Crystal; Symmetry; Case; Method; Remark; Surface energy [J/m2]
YFePdSi2(100); I-4m2, No. 119; 11.8 Å thin film; HSE06 hybrid DFT; doubtful: it includes the strain energy of another functional's geometry; 1.02